- monoclinic HfO2 in P21/c, vacancy of O, on the O site with 4 Hf neighbours at a mean 2.20 Å, net spin 1 μB at charge -1 and 2 μB at charge -2: HISS (remark: the spin is unsure; the host also self-traps holes; such values missed their lab check) emission FWHM at 0 K for hole capture in charge state -2 0.45 eV